First-principles data

According to r2SCAN, Ca2ScRh5B2 (space group P4/mbm) has an imaginary part of the dielectric constant due to interband transitions at 0.5 eV of 107, an imaginary part of the dielectric constant due to interband transitions at 0.75 eV of 40, an imaginary part of the dielectric constant due to interband transitions at 1 eV of 18, an imaginary part of the dielectric constant due to interband transitions at 1.25 eV of 16, an imaginary part of the dielectric constant due to interband transitions at 1.5 eV of 16 and an imaginary part of the dielectric constant due to interband transitions at 2 eV of 17. At the r2SCAN level, monoclinic RuIrSi₂ (space group Cm, #8) shows an imaginary part of the dielectric constant due to interband transitions at 3 eV of 21 and an imaginary part of the dielectric constant due to interband transitions at 5 eV of 11. At the r2SCAN level, monoclinic Pd₈B₂Sb (space group C2/m, #12) shows an imaginary part of the dielectric constant due to interband transitions at 0.5 eV of 85, an imaginary part of the dielectric constant due to interband transitions at 0.75 eV of 56, an imaginary part of the dielectric constant due to interband transitions at 1 eV of 42, an imaginary part of the dielectric constant due to interband transitions at 1.25 eV of 29, an imaginary part of the dielectric constant due to interband transitions at 1.5 eV of 24 and an imaginary part of the dielectric constant due to interband transitions at 2 eV of 16. At the r2SCAN level, orthorhombic NiCu₅Ge₂ (space group Pbam, #55) shows an imaginary part of the dielectric constant due to interband transitions at 3 eV of 9.0 and an imaginary part of the dielectric constant due to interband transitions at 5 eV of 8.5. At the r2SCAN level, hexagonal Hf₂Fe₃Ir (space group P6₃/mmc, #194) shows an imaginary part of the dielectric constant due to interband transitions at 3 eV of 17 and an imaginary part of the dielectric constant due to interband transitions at 5 eV of 8.9. At the r2SCAN level, TiTaFe2 (space group P4/mmm) shows an imaginary part of the dielectric constant due to interband transitions at 3 eV of 21 and an imaginary part of the dielectric constant due to interband transitions at 5 eV of 14. According to r2SCAN, tetragonal Rh₄PtZn₅ (space group P4/mmm, #123) has an imaginary part of the dielectric constant due to interband transitions at 0.5 eV of 53, an imaginary part of the dielectric constant due to interband transitions at 0.75 eV of 23, an imaginary part of the dielectric constant due to interband transitions at 1 eV of 16, an imaginary part of the dielectric constant due to interband transitions at 1.25 eV of 15, an imaginary part of the dielectric constant due to interband transitions at 1.5 eV of 13 and an imaginary part of the dielectric constant due to interband transitions at 2 eV of 15. According to r2SCAN, SrCaPd2Ga4 (space group Amm2) has an imaginary part of the dielectric constant due to interband transitions at 3 eV of 9.5 and an imaginary part of the dielectric constant due to interband transitions at 5 eV of 4.1. According to r2SCAN, tetragonal PtAuZn₂ (space group I4/mmm, #139) has an imaginary part of the dielectric constant due to interband transitions at 0.5 eV of 41, an imaginary part of the dielectric constant due to interband transitions at 0.75 eV of 21, an imaginary part of the dielectric constant due to interband transitions at 1 eV of 15, an imaginary part of the dielectric constant due to interband transitions at 1.25 eV of 13, an imaginary part of the dielectric constant due to interband transitions at 1.5 eV of 11 and an imaginary part of the dielectric constant due to interband transitions at 2 eV of 7.4. At the r2SCAN level, hexagonal La₂PdP₂ (space group P6₃/mmc, #194) shows an imaginary part of the dielectric constant due to interband transitions at 3 eV of 8.0 and an imaginary part of the dielectric constant due to interband transitions at 5 eV of 7.2. According to r2SCAN+rVV10, cubic Cs₂PdI₆ (space group Fm3̄m, #225) has an imaginary part of the dielectric constant due to interband transitions at 3 eV of 4.7 and an imaginary part of the dielectric constant due to interband transitions at 5 eV of 0.03. At the r2SCAN level, tetragonal MnRh₅S (space group P4/mmm, #123) shows an imaginary part of the dielectric constant due to interband transitions at 3 eV of 20 and an imaginary part of the dielectric constant due to interband transitions at 5 eV of 6.7. According to r2SCAN, cubic Ni₈RhTe₈ (space group Fm3̄m, #225) has an imaginary part of the dielectric constant due to interband transitions at 0.5 eV of 68, an imaginary part of the dielectric constant due to interband transitions at 0.75 eV of 35, an imaginary part of the dielectric constant due to interband transitions at 1 eV of 23, an imaginary part of the dielectric constant due to interband transitions at 1.25 eV of 16, an imaginary part of the dielectric constant due to interband transitions at 1.5 eV of 18 and an imaginary part of the dielectric constant due to interband transitions at 2 eV of 18. At the r2SCAN level, B2 HoAu shows an imaginary part of the dielectric constant due to interband transitions at 0.5 eV of 41, an imaginary part of the dielectric constant due to interband transitions at 0.75 eV of 41, an imaginary part of the dielectric constant due to interband transitions at 1 eV of 40, an imaginary part of the dielectric constant due to interband transitions at 1.25 eV of 18, an imaginary part of the dielectric constant due to interband transitions at 1.5 eV of 8.1 and an imaginary part of the dielectric constant due to interband transitions at 2 eV of 5.2. According to r2SCAN, Al6C3N2 (space group R-3m) has an imaginary part of the dielectric constant due to interband transitions at 0.5 eV of 0.02, an imaginary part of the dielectric constant due to interband transitions at 0.75 eV of 0.19, an imaginary part of the dielectric constant due to interband transitions at 1 eV of 0.19, an imaginary part of the dielectric constant due to interband transitions at 1.25 eV of 0.14, an imaginary part of the dielectric constant due to interband transitions at 1.5 eV of 0.19 and an imaginary part of the dielectric constant due to interband transitions at 2 eV of 0.22. At the r2SCAN+rVV10 level, Ca2NiCu (space group R3m) shows an imaginary part of the dielectric constant due to interband transitions at 3 eV of 5.7 and an imaginary part of the dielectric constant due to interband transitions at 5 eV of 2.4. At the r2SCAN level, Pd4SbAs (space group Cmc21) shows an imaginary part of the dielectric constant due to interband transitions at 3 eV of 10 and an imaginary part of the dielectric constant due to interband transitions at 5 eV of 6.9. According to r2SCAN, monoclinic AgAsSe (space group P2₁, #4) has an imaginary part of the dielectric constant due to interband transitions at 0.5 eV of 2.5, an imaginary part of the dielectric constant due to interband transitions at 0.75 eV of 2.3, an imaginary part of the dielectric constant due to interband transitions at 1 eV of 3.5, an imaginary part of the dielectric constant due to interband transitions at 1.25 eV of 3.3, an imaginary part of the dielectric constant due to interband transitions at 1.5 eV of 4.7 and an imaginary part of the dielectric constant due to interband transitions at 2 eV of 7.1. At the r2SCAN level, tetragonal Y₂AuZn₃Ga₄ (space group P4̄m2, #115) shows an imaginary part of the dielectric constant due to interband transitions at 3 eV of 17 and an imaginary part of the dielectric constant due to interband transitions at 5 eV of 7.6. At the r2SCAN level, cubic Ba₄Au (space group Pm3̄m, #221) shows an imaginary part of the dielectric constant due to interband transitions at 0.5 eV of 54, an imaginary part of the dielectric constant due to interband transitions at 0.75 eV of 25, an imaginary part of the dielectric constant due to interband transitions at 1 eV of 23, an imaginary part of the dielectric constant due to interband transitions at 1.25 eV of 23, an imaginary part of the dielectric constant due to interband transitions at 1.5 eV of 15 and an imaginary part of the dielectric constant due to interband transitions at 2 eV of 6.9. At the r2SCAN+rVV10 level, trigonal La₃TeS₂ (space group P3̄m1, #164) shows an imaginary part of the dielectric constant due to interband transitions at 0.5 eV of 80, an imaginary part of the dielectric constant due to interband transitions at 0.75 eV of 25, an imaginary part of the dielectric constant due to interband transitions at 1 eV of 11, an imaginary part of the dielectric constant due to interband transitions at 1.25 eV of 6.7, an imaginary part of the dielectric constant due to interband transitions at 1.5 eV of 4.2 and an imaginary part of the dielectric constant due to interband transitions at 2 eV of 2.2. According to r2SCAN, tetragonal YPd₅Si (space group P4/mmm, #123) has an imaginary part of the dielectric constant due to interband transitions at 0.5 eV of 1.1, an imaginary part of the dielectric constant due to interband transitions at 0.75 eV of 5.4, an imaginary part of the dielectric constant due to interband transitions at 1 eV of 12, an imaginary part of the dielectric constant due to interband transitions at 1.25 eV of 25, an imaginary part of the dielectric constant due to interband transitions at 1.5 eV of 28 and an imaginary part of the dielectric constant due to interband transitions at 2 eV of 25. According to r2SCAN, Mg5Cu3 (space group P4/mmm) has an imaginary part of the dielectric constant due to interband transitions at 0.5 eV of 32, an imaginary part of the dielectric constant due to interband transitions at 0.75 eV of 23, an imaginary part of the dielectric constant due to interband transitions at 1 eV of 32, an imaginary part of the dielectric constant due to interband transitions at 1.25 eV of 27, an imaginary part of the dielectric constant due to interband transitions at 1.5 eV of 25 and an imaginary part of the dielectric constant due to interband transitions at 2 eV of 16. At the r2SCAN level, monoclinic Ca₃Pd₄Sb₂ (space group C2/m, #12) shows an imaginary part of the dielectric constant due to interband transitions at 3 eV of 8.5 and an imaginary part of the dielectric constant due to interband transitions at 5 eV of 5.9. At the r2SCAN+rVV10 level, YAuSb (space group P3m1) shows an imaginary part of the dielectric constant due to interband transitions at 3 eV of 13 and an imaginary part of the dielectric constant due to interband transitions at 5 eV of 8.7. According to r2SCAN, Ti3CoAl3Si2 (space group P-62m) has an imaginary part of the dielectric constant due to interband transitions at 0.5 eV of 31, an imaginary part of the dielectric constant due to interband transitions at 0.75 eV of 28, an imaginary part of the dielectric constant due to interband transitions at 1 eV of 35, an imaginary part of the dielectric constant due to interband transitions at 1.25 eV of 35, an imaginary part of the dielectric constant due to interband transitions at 1.5 eV of 26 and an imaginary part of the dielectric constant due to interband transitions at 2 eV of 21. At the r2SCAN+rVV10 level, tetragonal Sc₂SbTe (space group P4/mmm, #123) shows an imaginary part of the dielectric constant due to interband transitions at 0.5 eV of 6.1, an imaginary part of the dielectric constant due to interband transitions at 0.75 eV of 6.8, an imaginary part of the dielectric constant due to interband transitions at 1 eV of 6.6, an imaginary part of the dielectric constant due to interband transitions at 1.25 eV of 7.0, an imaginary part of the dielectric constant due to interband transitions at 1.5 eV of 7.9 and an imaginary part of the dielectric constant due to interband transitions at 2 eV of 8.7. At the r2SCAN level, trigonal Al₂C (space group P3̄m1, #164) shows an imaginary part of the dielectric constant due to interband transitions at 0.5 eV of 3.2, an imaginary part of the dielectric constant due to interband transitions at 0.75 eV of 13, an imaginary part of the dielectric constant due to interband transitions at 1 eV of 10, an imaginary part of the dielectric constant due to interband transitions at 1.25 eV of 9.0, an imaginary part of the dielectric constant due to interband transitions at 1.5 eV of 9.2 and an imaginary part of the dielectric constant due to interband transitions at 2 eV of 12. According to r2SCAN, monoclinic La₃Au₂Ge₂ (space group C2/m, #12) has an imaginary part of the dielectric constant due to interband transitions at 3 eV of 11 and an imaginary part of the dielectric constant due to interband transitions at 5 eV of 8.6. At the r2SCAN+rVV10 level, monoclinic CaLaY₂Sb₄ (space group P2/m, #10) shows an imaginary part of the dielectric constant due to interband transitions at 3 eV of 7.4 and an imaginary part of the dielectric constant due to interband transitions at 5 eV of 8.9. At the r2SCAN level, orthorhombic LaAuZn₂Ge (space group Imm2, #44) shows an imaginary part of the dielectric constant due to interband transitions at 3 eV of 13 and an imaginary part of the dielectric constant due to interband transitions at 5 eV of 8.4. According to r2SCAN, orthorhombic IrPdSi₂ (space group Pmc2₁, #26) has an imaginary part of the dielectric constant due to interband transitions at 0.5 eV of 13, an imaginary part of the dielectric constant due to interband transitions at 0.75 eV of 20, an imaginary part of the dielectric constant due to interband transitions at 1 eV of 11, an imaginary part of the dielectric constant due to interband transitions at 1.25 eV of 10, an imaginary part of the dielectric constant due to interband transitions at 1.5 eV of 15 and an imaginary part of the dielectric constant due to interband transitions at 2 eV of 16.